First-principles data

B1 ZrN(1 1 0) surface (9.7 Å slab) was studied in MVS, where its density of states within about 0.2 eV of the Fermi energy equals 0.361 states/eV per atom. Y6C2NTe3(0 1 0) surface (C2/m, #12) (5.6 Å slab) was studied in HSE06, where its density of states within about 0.2 eV of the Fermi energy equals 0.392 states/eV per atom. Within HISS, Pt3Bi4Te2 (P31m, #157) is found to have a density of states within about 0.2 eV of the Fermi energy of 0.304 states/eV per atom. Within r2SCAN+SOC, the (100) surface of LaYBC2 (I4mm) (9.4 Å film) is found to have a density of states within about 0.2 eV of the Fermi energy of 0.469 states/eV per atom. Ni2CuAl4 (R-3m, #166) was studied in r2SCAN, where its density of states within about 0.2 eV of the Fermi energy equals 0.336 states/eV per atom. RhAuIn4 (P4/mmm, #123) was studied in r2SCAN+SOC, where its density of states within about 0.2 eV of the Fermi energy equals 0.431 states/eV per atom. AuCu2Sn3(10-10) surface (P-3m1, #164) (3.6 Å slab) was studied in HSE12s, where its density of states within about 0.2 eV of the Fermi energy equals 0.427 states/eV per atom. Within PBEsol, Ti2TaCo3(1 0 1) surface (P4/mmm, #123) (5.5 Å slab) is found to have a density of states within about 0.2 eV of the Fermi energy of 1.092 states/eV per atom. LaPdCuGa(11-20) surface (R3m, #160) (4.3 Å slab) was studied in HSE06, where its density of states within about 0.2 eV of the Fermi energy equals 0.646 states/eV per atom. V3PtN (C2/m, #12) was studied in HSE03, where its density of states within about 0.2 eV of the Fermi energy equals 0.620 states/eV per atom. NbVSi(0 0 1) surface (Pnma, #62) (7.9 Å slab) was studied in HSEsol (remark: doubtful: the average over energy may be far from the value at the Fermi level itself, and can even change the other way), where its density of states within about 0.2 eV of the Fermi energy equals 0.413 states/eV per atom. Within LDA, a (100)-oriented film of Hf4Se (roughly 8 Å in thickness, outermost Hf sites occupied by Ti) is found to have a density of states within about 0.2 eV of the Fermi energy of 1.252 states/eV per atom, a spin polarization near E_F of -13.13 % and a largest atomic spin magnetic moment of 0.576 Bohr magnetons. MgYSn2(1 0 0) surface (I4/mmm, #139) (9.0 Å slab) was studied in LDA (remark: doubtful), where its density of states within about 0.2 eV of the Fermi energy equals 0.702 states/eV per atom. Mg3Rh2Zn4(1 0 0) surface (C2/m, #12) (8.3 Å slab) was studied in optB88-vdW, where its density of states within about 0.2 eV of the Fermi energy equals 0.340 states/eV per atom. The (010) surface of Ba2Al (C2/m) (9.1 Å film) was studied in vdW-DF2, where its density of states within about 0.2 eV of the Fermi energy equals 1.325 states/eV per atom. Within PBEsol, the (100) surface of CaFeIrP2 (I-4m2) (5.8 Å film) is found to have a density of states within about 0.2 eV of the Fermi energy of 0.715 states/eV per atom. Within LDA, CaMgIn(1 0 0) surface (P4/nmm, #129) (17.8 Å slab) (remark: doubtful) is found to have a density of states within about 0.2 eV of the Fermi energy of 0.561 states/eV per atom. ZrNbRu2(1 1 0) surface (Fm-3m, #225) (9.0 Å slab) was studied in vdW-DF-C09 (remark: doubtful), where its density of states within about 0.2 eV of the Fermi energy equals 0.619 states/eV per atom. Within HISS, BaRh2Zn2(1 0 0) surface (I4/mmm, #139) (6.7 Å slab) is found to have a density of states within about 0.2 eV of the Fermi energy of 0.323 states/eV per atom. A (010)-oriented film of Pd6AuZn2 (t_film ≈ 11 Å, surface ∥ parent {001}_tet, Pt replacing the outermost Pd) was studied in BLYP, where its density of states within about 0.2 eV of the Fermi energy equals 0.684 states/eV per atom. A (100)-oriented film of W2RuNi (t_film ≈ 8 Å, surface ∥ parent {110}_tet, Ir replacing the outermost Ni) was studied in vdW-DF-cx, where its density of states within about 0.2 eV of the Fermi energy equals 1.016 states/eV per atom. Within LDA, the (100) surface of Rh3Ga (I4/mmm) (5.7 Å film) is found to have a density of states within about 0.2 eV of the Fermi energy of 1.217 states/eV per atom. A (110)-oriented film of In2Te (approximately 12 Å thick) was studied in PBEsol, where its density of states within about 0.2 eV of the Fermi energy equals 0.360 states/eV per atom. Ba2PtGa(11-20) surface (R3m, #160) (6.7 Å slab) was studied in HSE06, where its density of states within about 0.2 eV of the Fermi energy equals 0.841 states/eV per atom. Fe2NiAs(1 0 0) surface (I4/mmm, #139) (3.5 Å slab) was studied in r2SCAN+SOC, where its density of states within about 0.2 eV of the Fermi energy equals 0.569 states/eV per atom, its largest atomic spin magnetic moment equals 3.113 Bohr magnetons and its largest single-atom μ_orb (magnitude) equals 0.056 Bohr magnetons. Within HSE06, WMo4Si3(1 0 1) surface (I4/mcm, #140) (4.4 Å slab) is found to have a density of states within about 0.2 eV of the Fermi energy of 0.520 states/eV per atom. Within EV93, TaW2Mo8(1 1 0) surface (C2/m, #12) (8.3 Å slab) is found to have a density of states within about 0.2 eV of the Fermi energy of 0.904 states/eV per atom. MnFe2Ni(11-20) surface (P-6m2, #187) (4.9 Å slab) was studied in r2SCAN, where its density of states within about 0.2 eV of the Fermi energy equals 0.723 states/eV per atom, its spin polarization near E_F equals -60.79 % and its largest atomic spin magnetic moment equals 4.224 Bohr magnetons. Within PBEsol, the (101) surface of MoFe4 (I4/mmm) (8.4 Å film) is found to have a density of states within about 0.2 eV of the Fermi energy of 1.067 states/eV per atom, a spin polarization near E_F of -18.90 % and a largest atomic spin magnetic moment of 2.786 Bohr magnetons. The (0001) surface of MoPt3Pd3 (P63/m) (6.7 Å film) was studied in PBEsol, where its density of states within about 0.2 eV of the Fermi energy equals 0.825 states/eV per atom. Within PBEsol, Ti3Ni3Ge2Si (P-62m, #189) is found to have a density of states within about 0.2 eV of the Fermi energy of 0.682 states/eV per atom, a polycrystalline shear modulus in the Voigt-Reuss-Hill approximation of 95.36 GPa, a modulus of elasticity (Hill average) of 243.1 GPa, an elastic constant C11 of 289.7 GPa, an elastic constant C12 of 115.9 GPa and an elastic constant C13 of 134.6 GPa. The (100) surface of Ti2W2CN (I-4m2) (6.3 Å film) was studied in HSE06, where its density of states within about 0.2 eV of the Fermi energy equals 0.382 states/eV per atom.